Calculations on ScNi₃ intermetallic [Pm-3m] with r²SCAN yield a transport spin polarization (negative if minority spins dominate) of -9 %, a minimum plasma frequency over all directions of 4.06 eV, a ħω_p (largest principal component) of 4.06 eV, a product of bulk resistivity and electron mean free path of 12.6 10⁻¹⁶ Ω m², a ρλ figure of merit along the optimum axis of 12.6 10⁻¹⁶ Ω m² and a resistivity × electron MFP, worst axis of 12.6 10⁻¹⁶ Ω m².
Calculations on CaSc4Rh5 [P4/mmm] with r²SCAN yield a transport spin polarization (negative if minority spins dominate) of 0.00 %, a minimum plasma frequency over all directions of 4.32 eV, a ħω_p (largest principal component) of 4.76 eV, a product of bulk resistivity and electron mean free path of 19.2 10⁻¹⁶ Ω m², a ρλ figure of merit along the optimum axis of 17.9 10⁻¹⁶ Ω m² and a resistivity × electron MFP, worst axis of 19.9 10⁻¹⁶ Ω m².
With r²SCAN, we obtain for L21 Co₂HfGa a transport spin polarization (negative if minority spins dominate) of 0.00 %, a minimum plasma frequency over all directions of 3.87 eV, a ħω_p (largest principal component) of 3.87 eV, a product of bulk resistivity and electron mean free path of 19.2 10⁻¹⁶ Ω m², a ρλ figure of merit along the optimum axis of 19.2 10⁻¹⁶ Ω m² and a resistivity × electron MFP, worst axis of 19.2 10⁻¹⁶ Ω m².
Calculations on CrAl₇ intermetallic [Fm-3m] with r²SCAN yield a transport spin polarization (negative if minority spins dominate) of -3 %, a minimum plasma frequency over all directions of 6.49 eV, a ħω_p (largest principal component) of 6.49 eV, a product of bulk resistivity and electron mean free path of 10.3 10⁻¹⁶ Ω m², a ρλ figure of merit along the optimum axis of 10.3 10⁻¹⁶ Ω m² and a resistivity × electron MFP, worst axis of 10.3 10⁻¹⁶ Ω m².
With r²SCAN, we obtain for MnGaAl [Amm2] a transport spin polarization (negative if minority spins dominate) of 0.00 %, a minimum plasma frequency over all directions of 1.97 eV, a ħω_p (largest principal component) of 3.88 eV, a product of bulk resistivity and electron mean free path of 20.0 10⁻¹⁶ Ω m², a ρλ figure of merit along the optimum axis of 13.5 10⁻¹⁶ Ω m² and a resistivity × electron MFP, worst axis of 44.5 10⁻¹⁶ Ω m².
Calculations on Er₃NiCu₂Al₃ intermetallic [P-62m] with r²SCAN yield a transport spin polarization (negative if minority spins dominate) of 0.00 %, a minimum plasma frequency over all directions of 3.78 eV, a ħω_p (largest principal component) of 4.56 eV, a product of bulk resistivity and electron mean free path of 13.1 10⁻¹⁶ Ω m², a ρλ figure of merit along the optimum axis of 9.8 10⁻¹⁶ Ω m² and a resistivity × electron MFP, worst axis of 15.8 10⁻¹⁶ Ω m².
Calculations on CaAl₃ intermetallic [P6₃/mmc] with r²SCAN yield a transport spin polarization (negative if minority spins dominate) of 0.00 %, a minimum plasma frequency over all directions of 4.07 eV, a ħω_p (largest principal component) of 4.48 eV, a product of bulk resistivity and electron mean free path of 16.5 10⁻¹⁶ Ω m², a ρλ figure of merit along the optimum axis of 15.7 10⁻¹⁶ Ω m² and a resistivity × electron MFP, worst axis of 16.9 10⁻¹⁶ Ω m².
Calculations on Cu5Al6 [Immm] with r²SCAN yield a transport spin polarization (negative if minority spins dominate) of 0.00 %, a minimum plasma frequency over all directions of 5.92 eV, a ħω_p (largest principal component) of 6.11 eV, a product of bulk resistivity and electron mean free path of 13.3 10⁻¹⁶ Ω m², a ρλ figure of merit along the optimum axis of 12.3 10⁻¹⁶ Ω m² and a resistivity × electron MFP, worst axis of 14.0 10⁻¹⁶ Ω m².
With r²SCAN, we obtain for Mn₃Co₃Ga₂ intermetallic [R3m] a transport spin polarization (negative if minority spins dominate) of 79 %, a minimum plasma frequency over all directions of 2.07 eV, a ħω_p (largest principal component) of 3.43 eV, a product of bulk resistivity and electron mean free path of 21.5 10⁻¹⁶ Ω m², a ρλ figure of merit along the optimum axis of 17.2 10⁻¹⁶ Ω m² and a resistivity × electron MFP, worst axis of 42.9 10⁻¹⁶ Ω m².
With r²SCAN, we obtain for ThMn4Al8 [I4/mmm] a transport spin polarization (negative if minority spins dominate) of 0.00 %, a minimum plasma frequency over all directions of 2.37 eV, a ħω_p (largest principal component) of 2.45 eV, a product of bulk resistivity and electron mean free path of 27.3 10⁻¹⁶ Ω m², a ρλ figure of merit along the optimum axis of 25.8 10⁻¹⁶ Ω m² and a resistivity × electron MFP, worst axis of 28.1 10⁻¹⁶ Ω m².
Calculations on FeCo₂ intermetallic [I4/mmm] with r²SCAN yield a transport spin polarization (negative if minority spins dominate) of 64 %, a minimum plasma frequency over all directions of 6.97 eV, a ħω_p (largest principal component) of 7.25 eV, a product of bulk resistivity and electron mean free path of 7.5 10⁻¹⁶ Ω m², a ρλ figure of merit along the optimum axis of 6.9 10⁻¹⁶ Ω m² and a resistivity × electron MFP, worst axis of 9.1 10⁻¹⁶ Ω m².
Calculations on HfFeAl [Amm2] with r²SCAN yield a transport spin polarization (negative if minority spins dominate) of 0.00 %, a minimum plasma frequency over all directions of 1.18 eV, a ħω_p (largest principal component) of 2.33 eV, a product of bulk resistivity and electron mean free path of 29.8 10⁻¹⁶ Ω m², a ρλ figure of merit along the optimum axis of 19.6 10⁻¹⁶ Ω m² and a resistivity × electron MFP, worst axis of 63.5 10⁻¹⁶ Ω m².